First-principles data

compound & case & functional & site-projected magnetic moment of the Mo (atomic spheres) at 12.8 fs [μB] & site-projected magnetic moment of the Mo (atomic spheres) at 23.74 fs [μB] & site-projected magnetic moment of the Mo (atomic spheres) at 38.67 fs [μB] & site-projected magnetic moment of the Mo (atomic spheres) at 52.04 fs [μB] & site-projected magnetic moment of the Mo (atomic spheres) at 69.43 fs [μB] & site-projected magnetic moment of the Mo (atomic spheres) at 88.99 fs [μB] \\
\hline
initially bare Mo(100), then modified (added S: 10.1 per nm²) & recoil ejection of Mo from the surface, kick along the outward normal to the Mo atom, which has 9 Mo-Mo and 4 Mo-S bonds to the surface and lies 1.56 Å below the highest atom, 0.79 nm² cell at 0 K, one trajectory after a recoil of 11.1 eV & r2SCAN molecular dynamics & 0.00 & 1.53 & 2.89 & 3.39 & 3.79 & 4.05 \\